Simulation summary

formula & space group & method & result \\
\hline
Ca2DyNbO6 & Pc & r2SCAN meta-GGA & density 5.51 g/cm³; energy above competing phases 19 meV/atom \\
KLiCuPO4 & P32 & r2SCAN meta-GGA & density 3.25 g/cm³; energy above competing phases 102 meV/atom; cohesive energy 4.68 eV/atom \\
ScTi6TaN8 & Fm-3m & revTPSS & density 6.60 g/cm³; states at Fermi level 0.41 per eV per atom \\
CrMn4Si2 & P4/nmm & r2SCAN meta-GGA & density 6.11 g/cm³; energy above competing phases 61 meV/atom; cohesive energy 3.91 eV/atom; states at Fermi level 0.65 per eV per atom \\